Computed values

interstitial C at the asymmetric 86° grain boundary (8 -9 1 5)/(4 -3 -1 -15) in hcp Ru, site ranked 1 of 84 from the most stable by a learned potential, 0.97 solute atoms per nm²; DFT-r2SCAN; shortest C-Ru distance: 2.08 Å; Bader charge of the C solute: -0.90 e; Voronoi volume of the C solute: 9.7 Å³
C (interstitial) at a grain boundary in RuAl (CsCl prototype, asymmetric Σ75, (3 -4 0)/(2 -11 10), 52.2°), MLIP stability rank 2/125 (rank 1 most stable), solute coverage 0.75 atoms/nm²; DFT-r2SCAN; shortest C-Ru distance: 1.95 Å; Bader charge of the C solute: -1.37 e; Voronoi volume of the C solute: 8.2 Å³